formula & symmetry & theory & result \\
\hline
Ta$_{2}$Ti$_{2}$CN & No. 6 & DFT-PBE & ρ 10.13 g/cm³; ⟨d$_{NN}$⟩ 2.120 Å; lattice parameter a 4.915 Å; b-axis lattice constant 3.073 Å; unit-cell edge length c 5.251 Å; β (conventional cell) 90.15 deg \\
Sn$_{2}$Ge$_{5}$Si & No. 156 & HSEsol & calculated band gap E$_{g}$ 0.00 eV \\